Calculated properties

When Bi substituting for As in Li4SrAs2 (space group R-3m, No. 166) (1 in every 14 substituted) is calculated with PET-OMat-S+D3(BJ) (machine-learned potential), the energy of substitution is 1.05 eV. When Rb substituting for Sr in Ba2SrTeO6 (space group R-3) (1 in 4) is calculated with MS1, the net spin magnetisation per cell is 0.999 Bohr magnetons and the maximum spin magnetic moment on a single atom is 0.079 Bohr magnetons. We ran DFT-PBEsol on CrTiZrN3 (space group I4mm, No. 107) and found that its C13 is 116.8 GPa, its C33 is 525.8 GPa, its C44 is 114.7 GPa, its maximum spin magnetic moment on a single atom is 2.079 Bohr magnetons, its Poisson's ratio (Hill) is 0.250 and its isotropic aggregate VP is 8.440 km s⁻¹. We ran r²SCAN+SOC on the (100) surface of La6ZnIn (space group I4/mmm, No. 139) (film 13.2 angstroms in thickness) (remark: doubtful: it includes the strain energy of another functional's geometry) and found that its specific surface energy is 0.69 J/m^2. When AgInSn (space group P2/m, No. 10) is calculated with DFT-HSE06 (remark: doubtful), the average DOS within approximately ±0.2 eV of the Fermi level is 0.318 states/eV per atom. When the (010) surface of Ta3Mo (space group P2_1/m, No. 11) (film 9.2 angstroms in thickness) is calculated with DFT-HSE06, the computed band gap Eg is 0.00 eV. We ran TASK on a sheet of Bi2Se2Te (space group R3m) (1 layer) (remark: doubtful) and found that its electron affinity (EA) is 3.87 eV. We ran HISS on the (001) surface of Ti6CO2 (space group Pnnm) (13.3 Å film) and found that its average DOS within approximately ±0.2 eV of the Fermi level is 0.393 states/eV per atom.